DFT results

| formula | space group | system | functional | remark | result |
|---|---|---|---|---|---|
| w-GaN:In with In at 8.33% of cation sites | - | (0001) film, 0% epitaxial strain, one Ga44In4N48 SQS supercell, single-domain state | r2SCAN+rVV10 | not checked against measurements | elastic constant C11 348 GPa; elastic constant C12 135 GPa; elastic constant C13 99 GPa; elastic constant C33 382 GPa; elastic constant C44 91 GPa |
| Ru2Si | Pnma, No. 62 | off-center substitutional N at the Si site | LAK + defect scattering theory | not checked against measurements | direction-averaged residual resistivity per atomic percent in the dilute limit 35.5 μΩ cm per at.% |
| one added water molecule (whole or as two hydroxyls) in amorphous In-Ga-Zn oxide (In:Ga:Zn = 2:3:1) | - | at a site beside a void where it rests at charge 0 as two hydroxyls, with O bonded to Ga at 1.85 Å, Ga at 2.09 Å, and O bonded to Ga at 1.91 Å, Zn at 2.09 Å | DFT-r2SCAN | a learned potential made the glass; not checked against measurements, and a related check on crystals missed; one site in one model | reaction energy for dissociation of the molecule into two hydroxyls -0.64 eV |
| Mo(110) with a terrace Cl coverage of 3.6 nm⁻² | - | etch step *MoCl + *Cl → MoCl2(g) (the Mo is an adatom, and takes Cl from the terrace), in-plane supercell area: 1.12 nm2 | transition-state theory on rev-vdW-DF2//r2SCAN+rVV10 | not checked against measurements; a lower path may exist; the products lie above the transition state | log10[k(25 °C)/s⁻¹] for crossing the barrier -1.3; log10[k(250 °C)/s⁻¹] for crossing the barrier 4.8; log10[k(600 °C)/s⁻¹] for crossing the barrier 8.0 |
| Al(CH2CHCH2)Cl2/NiAl(110) with mixed Al/Ni termination | - | - | r2SCAN+rVV10//rev-vdW-DF2 | the same calculation in rev-vdW-DF2 missed its lab check | E_ads (negative if bound) -2.07 eV; formation energy referenced to solid Al and gas-phase CH4, HCl and H2 -0.53 eV |
| gas-phase reaction SiH3Cl → SiHCl + H2 | - | - | r2SCAN-D4//PBE0-D3(BJ) | - | ΔH_298K for the reaction 210.2 kJ/mol |
| wurtzite AlN | P63mc, No. 186 | interstitial C atom, μ_tot(q = +2) = 0 μB, μ_tot(q = +1) = 1 μB, q = +2 in a metastable atomic configuration | DFT-r2SCAN | the carrier changes its orbital on the way; one vibration describes it poorly; such barriers missed their lab check, and real ones can be far lower | Marcus hole-capture barrier, q = +1 0.01 eV |
| amorphous InGaZnO4 (cooled at 3 K/ps) | - | In atom (bonded to 5 O; 3.87 Å from the defect) at interstitial H (charge -1; as a hydroxyl; nearest metals Zn at 2.4 Å, Ga at 2.5 Å, In at 2.6 Å, In at 2.7 Å and Zn at 3.0 Å) | DFT-r2SCAN | not checked against measurements; a learned potential made the glass; it may ionize in a larger cell; metals trap two of the electrons, and in HSE06 such forms are almost never as stable as charge +1; includes a lasting rearrangement of the glass; without the cell's charged background, about 0.2 eV higher per unit of positive charge; with the core hole its sign may differ | In 1s XPS binding energy shift (initial-state approximation) referenced to the mean of all In sites in the defect-free film 0.38 eV; initial-state ΔBE(In 1s) vs. the same atom without the defect 0.10 eV |
| the gas-phase dissociative ionization e⁻ + MoF4Cl → MoF3Cl + F⁺ + 2 e⁻ | - | - | CCSD(T)//ωB97X-D3(BJ) | not checked against measurements; some of this molecule's thresholds have a large triples correction | 0 K thermochemical threshold energy 21.21 eV |
| gas-phase ligand exchange Pt(CH3)2(cod) + Si2H6 → PtH(CH3)(cod) + CH3SiH2SiH3 | - | cod: 1,5-cyclooctadiene | ωB97M-V//ωB97X-D3(BJ) | not checked against measurements; part of the path wasn't followed, so the barrier may be higher | 298 K enthalpy of the transition structure for elementary step 2 of 2 on the singlet PES relative to infinitely separated reactants 51.4 kJ/mol |
| beta-Ga2O3 | C2/m | interstitial Fe, in the lowest form on its migration path | DFT-PBEsol | a rival form or path lies close; the supercell may bias an open shell's anisotropy; not checked against measurements | minimum eigenvalue of the elastic dipole tensor P(q = +2), electron chemical potential at the VBM (positive for a defect that expands the host) 10.8 eV; intermediate principal value of the elastic dipole tensor (positive = expansive) for charge state +2, Fermi level at the VBM 16.3 eV; most positive principal value of the elastic dipole tensor for charge state +2, Fermi level pinned at the VBM (positive for an expansive defect) 19.7 eV |
| gas-phase dissociative electron attachment e⁻ + MoO2(NMe2) → MoO(NMe2)⁻ + O | - | - | ωB97M-V//ωB97X-D3(BJ) | not checked against measurements | 0 K thermochemical threshold energy 5.65 eV |
| polar orthorhombic (Pca21) Hf0.5Zr0.5O2 with Sm on 6.25% of the cation sites and compensating vacancies on 1.56% of the O sites | - | stress-free, one quasi-random Hf15Zr15Sm2O63 cell | DFT-HSE06 | not checked against measurements; 4f levels left out | computed electronic band gap (counting any defect levels) 4.94 eV |
| Si(111) with every top Si atom bearing a single Cl | - | etch step H(g) → H (on the site's own Si), with the surface's Si-Si (the named bond) parted (the first reaction of H• near the Si-Si back bond of (*Si)2SiCl2; once the site has reacted with 1 Cl2), in-plane supercell area: 1.15 nm2 | r2SCAN+rVV10 | an adsorbed atom starts beneath the surface; includes the strain of a crowded layer; its electronic state is in doubt; the path was followed in a higher electronic state | r(Si–H) for the newly formed bond, product 1.47 angstrom |
| Ru(0001) (clean surface) | - | reaction [C2H5S]* + HfCp(NMe2)3 → NMe2* + [C2H5S]Hf(C5H5)(NMe2)2 (HfCp(NMe2)3 = (cyclopentadienyl)tris(dimethylamido)hafnium) at a full inhibitor layer of diethyl sulfide (bound by Et2S → C2H5S* + C2H5*; 2.5 per nm²), 1.57 nm² surface unit cell, gas-phase pressure of 10 Pa | transition-state theory on r2SCAN+rVV10 | not checked against measurements; with estimated vibrations | log10 of the pre-exponential factor for the reaction from the adsorbed state in s⁻¹ at 250 °C 8.4; log10(k/s⁻¹) from the adsorbed state at 250 °C -18.9 |
| gas-phase dissociative electron attachment e⁻ + nPrCOOH → CH3CH2CHC(O)OH + H⁻ | - | parent molecule: butyric acid | ωB97M-V//ωB97X-D3(BJ) | not checked against measurements | 0 K thermochemical threshold energy 3.19 eV |
| β-Si3N4(0001) with 6.0 OH per nm² and 6.0 NH per nm², after exchanging 4.0 OH per nm² for F | - | in-plane supercell area: 1.50 nm2 | r2SCAN+rVV10 | from a provisional projection; the starting surface has a lower form | average ICOHP of the F-Si bonds for added F coordinated to 1 Si -8.78 eV; ⟨ICOBI⟩(F–Si), added F, CN_Si = 1 0.65 |
| a free-standing (11-20) film of 10 cation layers cut from wurtzite (P63mc) GaN | - | with 4 H2O taken up on each face per 29 Å² cell | r2SCAN on r2SCAN+rVV10 geometries | the same calculation in r2SCAN+rVV10 missed its lab check | specific surface energy (mean of both faces, relative to the crystal and free H2O at 0 K) -1.57 J/m²; reaction energy per H2O taken up by the bare film (negative if exothermic) -1.578 eV |
| interstitial sulfur within the layer of free-standing single-layer 2H-WS2 | - | - | DFT-HSE06 | the same atoms are lower as another defect; not checked against measurements | E_f (q = 0) vs. α-S 7.04 eV; neutral defect formation energy (W-rich) 8.41 eV; neutral defect formation energy (S-rich) 7.04 eV |
| Al-site Ni at the [1-10] symmetric tilt Σ3 (112) grain boundary in CsCl-type RuAl | - | solute concentration at the boundary of 1 atom/0.87 nm² | RPBE | not checked against measurements; a lower, rearranged form isn't counted | lowest segregation energy, referenced to a substitutional site in bulk RuAl (negative values favour segregation) -0.25 eV |
| gas-phase protolysis Ir(MeCp)(chd) + N2H4 → Ir(NH2NH)(chd) + MeCpH | - | MeCpH: 1-methylcyclopentadiene, chd: 1,3-cyclohexadiene | transition-state theory with Eckart tunneling on PW6B95-D3(BJ)//ωB97X-D3(BJ) | the same calculation in ωB97M-V missed its lab check on rates | log10 rate constant (cm3 molecule-1 s-1, 100 °C, high-P limit) -38.0; log10 rate constant (cm3 molecule-1 s-1, 200 °C, high-P limit) -33.2; log10 rate constant (cm3 molecule-1 s-1, 300 °C, high-P limit) -30.1; log10 rate constant (cm3 molecule-1 s-1, 400 °C, high-P limit) -27.8 |
| gas-phase reaction GeMe3(NEtMe) → GeMe3(NHMe) + C2H4 | - | - | transition-state theory on ωB97M-V//PBE0-D3(BJ) | not checked against measurements | log10 k_uni (s⁻¹) in the high-pressure limit at 200 °C -15.5; log10 k_uni (s⁻¹) in the high-pressure limit at 300 °C -10.5; log10 k_uni (s⁻¹) in the high-pressure limit at 400 °C -6.9 |
| the gas-phase dissociative ionization e⁻ + ReO2Br → ReOBr⁺ + O + 2 e⁻ | - | - | ωB97M-V//ωB97X-D3(BJ) | not checked against measurements | 0 K thermochemical threshold energy 15.55 eV |
| a-In–Ga–Zn–O with cation ratio In:Ga:Zn = 4:2:3 | - | O atom (bonded to 1 In and 2 Ga at 1.91 to 2.14 Å), defect-free, melt-quenched sample 5 | DFT-r2SCAN | such values missed their lab check; a learned potential made the glass | ¹⁷O quadrupolar coupling constant C_Q 3.82 MHz; asymmetry parameter of the nuclear quadrupole interaction 0.46 |